Computed values

HfZr2Au (#99)
functional: r2SCAN meta-GGA
nearest-neighbour Hf–Au distance: 2.92 Å
nearest-neighbour Zr–Au distance: 3.03 Å
nearest-neighbour Hf–Zr distance: 3.12 Å

C3H7O2N (#2)
functional: r2SCAN+rVV10
nearest-neighbour H–N distance: 1.01 Å
nearest-neighbour C–H distance: 1.09 Å
nearest-neighbour C–O distance: 1.24 Å

K3Mn2Br8 (#166)
functional: r2SCAN+U+rVV10
nearest-neighbour Mn–Br distance: 2.44 Å
nearest-neighbour K–Br distance: 3.12 Å

Zr2Pt9Cu (#123)
functional: r2SCAN meta-GGA
nearest-neighbour Pt–Cu distance: 2.75 Å
Pt–Pt nearest-neighbor distance: 2.75 Å
nearest-neighbour Zr–Pt distance: 2.78 Å